DFT results

According to DFT-r2SCAN, a Ba1 Mg2 P2(1 0 1) slab in I4/mmm, No. 139 (top layer P, then Mg) has a surface energy of 0.80 J/m^2.

At the r2SCAN+U level, a Ca1 Fe5 O7(1 1 0) slab in Cmcm, No. 63 (top layer a half layer of O, then a half layer of Fe, a half layer of O and 2 O) shows a change in distance of the outermost O atoms from the slab midplane on relaxation of -0.47 Å.